Calculated properties

Calculations on neutral v_Fe (14-fold site) in orthorhombic Fe12B5Si (space group Immm) (36-atom cell, from the pure elements) with r2SCAN+rVV10 (remark: doubtful: it includes the strain energy of another functional's geometry) yield a defect formation energy of 1.77 eV.

Calculations on neutral Sb_Sc in tetragonal ScPd6Sb (space group P4/mmm) (32-atom cell, from the pure elements) with PBEsol yield a defect formation energy of 1.88 eV.

Calculations on neutral v_Hf in tetragonal HfPtPd2 (space group P4/mmm) (32-atom cell, from the pure elements) with PBEsol yield a defect formation energy of 4.31 eV.

Calculations on a neutral Nb vacancy in NbSi (space group P213) (32-atom cell, Si-rich) with PET-OMAD-S (machine-learned potential) yield a defect formation energy of 2.31 eV.

Calculations on neutral W_Ti (site 3 of 4) in rhombohedral Ti4WAl2C3 (space group R3m) (40-atom cell, from the pure elements) with optPBE-vdW (remark: doubtful: it includes the strain energy of another functional's geometry) yield a defect formation energy of 0.85 eV.

With r2SCAN+D3(BJ), we obtain for a neutral Se-on-S antisite (site 3 of 7) in Hf3TiS7Se (space group Cm) (36-atom cell, from the pure elements) a defect formation energy of 0.53 eV.

With HSE06, we obtain for neutral Te_i in monoclinic ordered Sn0.2Ge0.8Se0.8Te0.2 (space group Cm) (30-atom cell, from the pure elements) (remark: doubtful: it includes the strain energy of another functional's geometry) a defect formation energy of 2.66 eV.

Calculations on neutral v_Br (site 2 of 2) in rhombohedral NaLi2BiBr6 (space group R3) (40-atom cell, from the pure elements) with PBEsol yield a defect formation energy of 2.60 eV.